monoclinic HfO2 in P21/c, Li on Hf's site, net spin 1 μB at charge 0 and 0 μB at charge -1 | DD-r2SCAN (remark: the host also self-traps holes; from an extrapolated curve; such barriers missed their lab check, and real ones can be far lower) | classical capture barrier from the configuration-coordinate curves (hole capture at charge -1): 0.05 eV